DFT results

With HSE06, we obtain for Rb2PbO2 (P-1) a calculated least direct gap of 2.71 eV.
With RPBE, we obtain for the (210) surface plane of GdIrGe (Pnma) (slab: large) an adsorption energy of CO by RPBE of -1.762 eV.